According to DFT (r2SCAN), Zn in an interstitial position in w-InN has a binding energy E_b of one inserted Zn atom of -2.96 eV, an insertion voltage for a single Zn atom of -1.48 V, a ΔV on adding one Zn atom of 17.8 Å3 and a change in total cell magnetisation on addition of one zinc atom of 0.00 μ_B.